When an ordered alloy with Cd substituting for 1 of 8 In atoms in InP in F-43m (cell formula In7CdP8, SG F-43m, charge 0, tensile axis [111], other σij = 0) is calculated with r2SCAN, the true tensile stress at 1% strain is 0.87 GPa, the true tensile stress at 2.5% strain is 2.20 GPa, the true tensile stress at 5% strain is 4.51 GPa, the true tensile stress at 7.5% strain is 6.83 GPa, the true tensile stress at 10% strain is 9.04 GPa and the true tensile stress at 12.5% strain is 10.9 GPa.

When Ru in Fm-3m (in uniaxial strain normal to (100), lateral lattice held) is calculated with RPBE (remark: past the first instability in r2SCAN), the true tensile stress at 27% strain is 49.6 GPa, the true tensile stress at 30% strain is 48.7 GPa and the true tensile stress at 33% strain is 47.3 GPa.